Computed values

## Cu (Fm-3m), B-S pair (interstitial B and S on Cu's site), 108-site supercell
RPBE on rescaled r²SCAN geometries results
remark: not checked against measurements; the lone B has another site of nearly the same energy
binding energy Eb in the most energetically favorable arrangement identified (positive values indicate attraction): 0.458 eV